Computed values

r2SCAN shifted to the HSE06 gap run on Cs2H2SiP4O14 (P-1) finished: onset of direct absorption at 1 per μm = 8.27 eV, calculated onset above band gap = 1.14 eV, onset of direct absorption at 10 per μm = 9.32 eV, direct absorption at 589 nm = 0.00 per μm, efficiency of an ideal solar cell 0.5 μm thick by direct absorption = 0.0 %
r2SCAN shifted to the HSE06 gap run on HgCuKF6 (P312, trigonal) finished: onset of direct absorption at 1 per μm = 3.58 eV, calculated onset above band gap = 0.13 eV, onset of direct absorption at 10 per μm = 3.63 eV, direct absorption at 589 nm = 0.00 per μm, efficiency of an ideal solar cell 0.5 μm thick by direct absorption = 0.8 %
r2SCAN+rVV10 shifted to the HSE06 gap run on C12H15ClN2O5 (P-1) finished: onset of direct absorption at 1 per μm = 4.39 eV, calculated onset above band gap = 0.05 eV, onset of direct absorption at 10 per μm = 4.47 eV, direct absorption at 589 nm = 0.00 per μm, efficiency of an ideal solar cell 0.5 μm thick by direct absorption = 0.0 %
r2SCAN+rVV10 shifted to the HSE06 gap run on Ti(SO4)2·2H2O (P21/c, monoclinic) finished: onset of direct absorption at 1 per μm = 4.17 eV, calculated onset above band gap = 0.05 eV, onset of direct absorption at 10 per μm = 4.37 eV, direct absorption at 589 nm = 0.00 per μm, efficiency of an ideal solar cell 0.5 μm thick by direct absorption = 0.0 %
r2SCAN+rVV10 shifted to the HSE06 gap run on TlH2Br3 (C2/c, monoclinic) finished: onset of direct absorption at 1 per μm = 4.78 eV, calculated onset above band gap = 0.09 eV, onset of direct absorption at 10 per μm = 4.99 eV, direct absorption at 589 nm = 0.00 per μm, efficiency of an ideal solar cell 0.5 μm thick by direct absorption = 0.0 %
r2SCAN shifted to the HSE06 gap run on RbAs4F13 (I-4) finished: onset of direct absorption at 1 per μm = 7.11 eV, calculated onset above band gap = 0.18 eV, onset of direct absorption at 10 per μm = 7.19 eV, direct absorption at 589 nm = 0.00 per μm, efficiency of an ideal solar cell 0.5 μm thick by direct absorption = 0.0 %
r2SCAN shifted to the HSE06 gap run on ZnMgO2 (R-3m, rhombohedral) finished: onset of direct absorption at 1 per μm = 5.06 eV, calculated onset above band gap = 0.58 eV, onset of direct absorption at 10 per μm = 5.57 eV, direct absorption at 589 nm = 0.00 per μm, efficiency of an ideal solar cell 0.5 μm thick by direct absorption = 0.0 %
r2SCAN shifted to the HSE06 gap run on LiScO2 (I41/amd) finished: onset of direct absorption at 1 per μm = 6.39 eV, calculated onset above band gap = 0.64 eV, onset of direct absorption at 10 per μm = 6.68 eV, direct absorption at 589 nm = 0.00 per μm, efficiency of an ideal solar cell 0.5 μm thick by direct absorption = 0.0 %
r2SCAN shifted to the HSE06 gap run on KNbF6 (potassium hexafluoroniobate) (P42/mcm, tetragonal) finished: onset of direct absorption at 1 per μm = 7.68 eV, calculated onset above band gap = 0.09 eV, onset of direct absorption at 10 per μm = 7.89 eV, direct absorption at 589 nm = 0.00 per μm, efficiency of an ideal solar cell 0.5 μm thick by direct absorption = 0.0 %
r2SCAN shifted to the HSE06 gap run on TlCsGeO4 (P21/m, monoclinic) finished: onset of direct absorption at 1 per μm = 2.87 eV, calculated onset above band gap = 0.09 eV, onset of direct absorption at 10 per μm = 3.95 eV, direct absorption at 589 nm = 0.00 per μm, efficiency of an ideal solar cell 0.5 μm thick by direct absorption = 5.8 %
r2SCAN+U shifted to the HSE06 gap run on MnSr2F6 (P42/mnm, tetragonal) finished: onset of direct absorption at 1 per μm = 7.27 eV, calculated onset above band gap = 2.22 eV, onset of direct absorption at 10 per μm = 8.84 eV, direct absorption at 589 nm = 0.00 per μm, efficiency of an ideal solar cell 0.5 μm thick by direct absorption = 0.0 %
r2SCAN shifted to the HSE06 gap run on BeAl2S4 (I-42m) finished: onset of direct absorption at 1 per μm = 4.68 eV, calculated onset above band gap = 0.68 eV, onset of direct absorption at 10 per μm = 5.38 eV, direct absorption at 589 nm = 0.00 per μm, efficiency of an ideal solar cell 0.5 μm thick by direct absorption = 0.0 %
r2SCAN+rVV10 shifted to the HSE06 gap run on C5H4O4N2 (P21) finished: onset of direct absorption at 1 per μm = 2.93 eV, calculated onset above band gap = 0.11 eV, onset of direct absorption at 10 per μm = 2.93 eV, direct absorption at 589 nm = 0.00 per μm, efficiency of an ideal solar cell 0.5 μm thick by direct absorption = 4.8 %
r2SCAN shifted to the HSE06 gap run on Ca3NaSbO6 (R-3c, rhombohedral) finished: onset of direct absorption at 1 per μm = 5.58 eV, calculated onset above band gap = 0.44 eV, onset of direct absorption at 10 per μm = 6.23 eV, direct absorption at 589 nm = 0.00 per μm, efficiency of an ideal solar cell 0.5 μm thick by direct absorption = 0.0 %
r2SCAN+rVV10 shifted to the HSE06 gap run on C6H9ClN2O6P2 (P-1, triclinic) finished: onset of direct absorption at 1 per μm = 3.47 eV, calculated onset above band gap = 0.11 eV, onset of direct absorption at 10 per μm = 3.61 eV, direct absorption at 589 nm = 0.00 per μm, efficiency of an ideal solar cell 0.5 μm thick by direct absorption = 1.4 %
r2SCAN+U+rVV10 shifted to the HSE06 gap run on CoYRbCl6 (C2, monoclinic) finished: onset of direct absorption at 1 per μm = 4.69 eV, calculated onset above band gap = 0.09 eV, onset of direct absorption at 10 per μm = 5.83 eV, direct absorption at 589 nm = 0.00 per μm, efficiency of an ideal solar cell 0.5 μm thick by direct absorption = 0.0 %
r2SCAN shifted to the HSE06 gap run on SnHgF6 (R-3, rhombohedral) finished: onset of direct absorption at 1 per μm = 5.51 eV, calculated onset above band gap = 1.01 eV, onset of direct absorption at 10 per μm = 6.13 eV, direct absorption at 589 nm = 0.00 per μm, efficiency of an ideal solar cell 0.5 μm thick by direct absorption = 0.0 %
r2SCAN+rVV10 shifted to the HSE06 gap run on AuCs4HCl2 (P2/m, monoclinic) finished: onset of direct absorption at 1 per μm = 3.58 eV, calculated onset above band gap = 0.23 eV, onset of direct absorption at 10 per μm = 4.44 eV, direct absorption at 589 nm = 0.00 per μm, efficiency of an ideal solar cell 0.5 μm thick by direct absorption = 0.9 %
r2SCAN shifted to the HSE06 gap run on V2Ta2BaO11 (R-3m, rhombohedral) finished: onset of direct absorption at 1 per μm = 4.51 eV, calculated onset above band gap = 0.40 eV, onset of direct absorption at 10 per μm = 4.83 eV, direct absorption at 589 nm = 0.00 per μm, efficiency of an ideal solar cell 0.5 μm thick by direct absorption = 0.0 %
r2SCAN shifted to the HSE06 gap run on AlMgRbF6 (Imma, orthorhombic) finished: onset of direct absorption at 1 per μm = 9.27 eV, calculated onset above band gap = 0.36 eV, onset of direct absorption at 10 per μm = 10.28 eV, direct absorption at 589 nm = 0.00 per μm, efficiency of an ideal solar cell 0.5 μm thick by direct absorption = 0.0 %
r2SCAN+rVV10 shifted to the HSE06 gap run on CuAgK2Cl4 (Imma, orthorhombic) finished: onset of direct absorption at 1 per μm = 4.86 eV, calculated onset above band gap = 1.02 eV, onset of direct absorption at 10 per μm = 6.24 eV, direct absorption at 589 nm = 0.00 per μm, efficiency of an ideal solar cell 0.5 μm thick by direct absorption = 0.0 %
r2SCAN shifted to the HSE06 gap run on Cs4KLiGa2F12 (R-3m) finished: onset of direct absorption at 1 per μm = 9.00 eV, calculated onset above band gap = 0.31 eV, onset of direct absorption at 10 per μm = 9.54 eV, direct absorption at 589 nm = 0.00 per μm, efficiency of an ideal solar cell 0.5 μm thick by direct absorption = 0.0 %
r2SCAN+U shifted to the HSE06 gap run on Sr2MnGe2O7 (P-421m) finished: onset of direct absorption at 1 per μm = 3.75 eV, calculated onset above band gap = 0.30 eV, onset of direct absorption at 10 per μm = 6.08 eV, direct absorption at 589 nm = 0.00 per μm, efficiency of an ideal solar cell 0.5 μm thick by direct absorption = 0.6 %
r2SCAN shifted to the HSE06 gap run on La3CF5 (C2/c, monoclinic) finished: onset of direct absorption at 1 per μm = 3.21 eV, calculated onset above band gap = 0.07 eV, onset of direct absorption at 10 per μm = 3.32 eV, direct absorption at 589 nm = 0.00 per μm, efficiency of an ideal solar cell 0.5 μm thick by direct absorption = 2.7 %
r2SCAN+rVV10 shifted to the HSE06 gap run on C5H4NI (Fdd2) finished: onset of direct absorption at 1 per μm = 4.67 eV, calculated onset above band gap = 0.06 eV, onset of direct absorption at 10 per μm = 4.71 eV, direct absorption at 589 nm = 0.00 per μm, efficiency of an ideal solar cell 0.5 μm thick by direct absorption = 0.0 %
r2SCAN+U shifted to the HSE06 gap run on Cs2Fe2O(PO4)2 (P-1) finished: onset of direct absorption at 1 per μm = 4.35 eV, calculated onset above band gap = 0.01 eV, onset of direct absorption at 10 per μm = 4.65 eV, direct absorption at 589 nm = 0.00 per μm, efficiency of an ideal solar cell 0.5 μm thick by direct absorption = 0.0 %
r2SCAN shifted to the HSE06 gap run on PuLa2Rb2O6 (C2/m, monoclinic) finished: onset of direct absorption at 1 per μm = 4.92 eV, calculated onset above band gap = 1.66 eV, onset of direct absorption at 10 per μm = 5.51 eV, direct absorption at 589 nm = 0.00 per μm, efficiency of an ideal solar cell 0.5 μm thick by direct absorption = 0.7 %
r2SCAN shifted to the HSE06 gap run on Tl2HgF4 (Cmmm) finished: onset of direct absorption at 1 per μm = 3.74 eV, calculated onset above band gap = 0.84 eV, onset of direct absorption at 10 per μm = 4.21 eV, direct absorption at 589 nm = 0.00 per μm, efficiency of an ideal solar cell 0.5 μm thick by direct absorption = 0.3 %
r2SCAN+rVV10 shifted to the HSE06 gap run on C16H32O4 (P-1, triclinic) finished: onset of direct absorption at 1 per μm = 6.50 eV, calculated onset above band gap = 0.02 eV, onset of direct absorption at 10 per μm = 6.50 eV, direct absorption at 589 nm = 0.00 per μm, efficiency of an ideal solar cell 0.5 μm thick by direct absorption = 0.0 %
r2SCAN shifted to the HSE06 gap run on ScAuO2 (R-3m, rhombohedral) finished: onset of direct absorption at 1 per μm = 2.95 eV, calculated onset above band gap = 0.00 eV, onset of direct absorption at 10 per μm = 3.04 eV, direct absorption at 589 nm = 0.00 per μm, efficiency of an ideal solar cell 0.5 μm thick by direct absorption = 5.2 %
r2SCAN shifted to the HSE06 gap run on Nb2BaRb2O7 (C2/m, monoclinic) finished: onset of direct absorption at 1 per μm = 4.29 eV, calculated onset above band gap = 1.15 eV, onset of direct absorption at 10 per μm = 4.47 eV, direct absorption at 589 nm = 0.00 per μm, efficiency of an ideal solar cell 0.5 μm thick by direct absorption = 0.2 %
r2SCAN+U shifted to the HSE06 gap run on VGaLi2O4 (P-1, triclinic) finished: onset of direct absorption at 1 per μm = 3.03 eV, calculated onset above band gap = 0.08 eV, onset of direct absorption at 10 per μm = 3.12 eV, direct absorption at 589 nm = 0.00 per μm, efficiency of an ideal solar cell 0.5 μm thick by direct absorption = 3.7 %